Mg1 Pd12 Sc3 (P4/mmm, #123), Mg_Pd[0] defect (site 1 of 5), vs. pure elements, 32 atoms/cell
functional: PET-OMat-S (machine-learned potential)
defect formation energy: 0.03 eV

As1 Be2 P3 Si2 (C2, #5), Sn_Si defect, 1/16 substitution
functional: DD-RSH-CAM
calculated widest gap near the Fermi level: 1.787 eV
calculated gap between filled and empty levels: 1.787 eV

Te3 V2 (R-3, #148)
functional: HISS
remark: not the ground state
net moment: 0.85 μB/atom

ScNi2Pt2Au (Imm2)
functional: r²SCAN
density of states within about 0.4 eV of the Fermi level: 0.768 states/eV per atom

O2 Si1 (I-42d, #122), Cd_Si defect, 1/16 substitution
functional: GGA-PBEsol
calculated widest gap near the Fermi level: 4.748 eV
calculated gap between filled and empty levels: 0.000 eV
observed: undoped O2 Si1 (amorphous, fused silica): band gap 9.0 eV (298 K)

Br3 Cs1 Mg1(10-10) slab (P6₃/mmc, #194), slab thickness = 6.5 Å
functional: HISS
ionization energy: 7.02 eV

Au3 Cu3 Ga1 (P6₃/m, #176)
functional: r²SCAN
volume: 14.7 Å³/atom

Ge6 Mo3 Si2 Ta1 (Pm, #6), Ti_Mo defect (next to 5 Ge and 4 Si), 1/6 substitution
functional: r²SCAN+SOC
density of states within about 0.4 eV of the Fermi level: 0.342 states/eV per atom

ilmenite-type CaSnO₃
functional: HSE
energy of formation: -2.30 eV/atom

Al2 Cu4 Ni1 (R3m, #160)
functional: LDA
density of states within about 0.2 eV of the Fermi level: 0.393 states/eV per atom

In1 Ni5 P1 (P4/mmm, #123), Ag_Ni defect (12-fold site), 1/20 substitution
functional: GGA-PBEsol
density of states within about 0.4 eV of the Fermi level: 0.411 states/eV per atom

Ti4Al5 (I4/mmm), (110) surface, 12.2 Å film
functional: HISS
work function: 4.40 eV

Ba3 Fe2 O9 Pb1 (P-3m1, #164), Pb_Fe[0] defect, 30-atom supercell
functional: HISS
net spin moment of the cell: 12 μB
largest spin moment on one atom: 3.861 μB

VRh3 (P63/mmc), (0001) surface, 12.8 Å film
functional: HSE12
remark: doubtful: it includes the strain energy of another functional's geometry
surface energy: 2.62 J/m2

Fe1 Rh4 Si2 (R-3m, #166)
functional: PET-OMat-S (machine-learned potential)
volume: 13.9 Å³/atom

Li1 O1 Rb1 (Pnma, #62)
functional: MACE-MPA-0 (machine-learned potential)
energy of formation: -1.46 eV/atom

CaYAgS3 (P21/m)
functional: r²SCAN
mean electron mass: 0.55 m_e

Pb5 S1 Se3 Te1(010) slab (Cm, #8), slab thickness = 8.7 Å
functional: PET-OMAD-S (machine-learned potential)
surface energy: 0.33 J/m2

NbZn (P4/nmm)
functional: mBEEF
volume: 16.6 Å³/atom

chalcopyrite ZnSnAs₂, Ni_Sn defect, 1/8 substitution
functional: r²SCAN
remark: doubtful
substitution energy: 1.53 eV

Cd5 Mg3 Se8 (Pm, #6), Vac_Se[0] defect (site 2 of 6), vs. pure elements, 32 atoms/cell
functional: WC
remark: doubtful: it includes the strain energy of another functional's geometry
defect formation energy: 2.92 eV

MgZrNi2, (010) film, about 10 Å thick (on the ordered crystal's own axes), with Zn for the outermost Mg
functional: HSE
calculated band gap: 0.00 eV

Hf3 S8 V1 (P2/m, #10), Va_Hf[0] defect (site 3 of 3), 24-atom supercell
functional: r²SCAN
density of states within about 0.4 eV of the Fermi level: 0.249 states/eV per atom
spin polarisation near the Fermi level: -54.56 %
net spin moment of the cell: 1.967 μB
largest spin moment on one atom: 0.660 μB

Ba2 O6 Sn1 Ti1 (Fm-3m, #225), Sn_Ti[0] defect, vs. pure elements, 40 atoms/cell
functional: GGA-PBEsol
defect formation energy: 4.82 eV